DFT results

r²SCAN run on double perovskite Ba2ScNbO6, at 4 GPa (remark: without LO-TO splitting) finished: highest zone-center phonon = 821 cm-1
SevenNet-0 (machine-learned potential) run on ScZrP2 (space group P4/mmm) finished: elastic constant C44 = 31.83 GPa, Poisson's ratio (Hill average) = 0.315, longitudinal speed of sound in a polycrystal = 6.575 km/s, transverse speed of sound in a polycrystal = 3.415 km/s, elastic Debye temperature = 429.2 K
SCAN0 run on CsRbHOI (space group Cm) (remark: doubtful: the cells may differ in a second way, such as a distortion that only some of them made, so their differences needn't come from the stated change) finished: calculated band gap = 5.68 eV
DD-r2SCANH run on Rb2NaAsF6 (space group Fm-3m) finished: calculated smallest direct gap = 8.580 eV
SCAN run on Sc2GaAlN4 (space group I-4) (remark: doubtful: it includes the strain energy of another functional's geometry) finished: formation energy = -1.45 eV/atom
PBEsol run on SrRhNi (space group Imma) finished: density of states within about 0.2 eV of the Fermi level = 0.849 states/eV per atom, shear modulus (Hill average) = 45.80 GPa, Young's modulus (Hill average) = 120.3 GPa, Poisson's ratio (Hill average) = 0.314, longitudinal speed of sound in a polycrystal = 4.594 km/s, transverse speed of sound in a polycrystal = 2.393 km/s
r²SCAN run on RbK2ReO4 (space group I-4) finished: static dielectric constant = 7.4
PBEsol run on PbSn2ZnSe2S2 (space group Cm) finished: electron effective mass = 0.24 m_e
PBEsol+SOC run on GeSi7 (space group Cm), (001) biaxial strain, ε = -2.4% finished: energy relative to the unstrained cell = 13.93 meV/atom, mean in-plane stress, positive in tension = -4.683 GPa
mBEEF run on CaZn3Ge (space group I4mm) finished: density of states within about 0.2 eV of the Fermi level = 0.268 states/eV per atom
r²SCAN run on Hg4SSeTe2 (space group I-42m), ε_[110] = -2.4%, uniaxial finished: energy relative to the unstrained cell = 2.298 meV/atom, uniaxial stress, positive in tension = -0.979 GPa
mTASK run on Cu2CrS4 (space group P-42m), (001) biaxial strain, ε = +1% finished: calculated band gap = 0.45 eV
r²SCAN run on Sc2SiSe (space group R-3m) (remark: without LO-TO splitting) finished: highest zone-center phonon = 350 cm-1
SOGGA run on Ti2CoAl3 (space group P4/mmm) finished: volume = 14.2 Å³/atom
r²SCAN run on YPdIn (space group P-62m) finished: volume = 21.8 Å³/atom
PBEsol run on Pt4InGa3Ge4 (space group P-43m) finished: formation energy = -0.47 eV/atom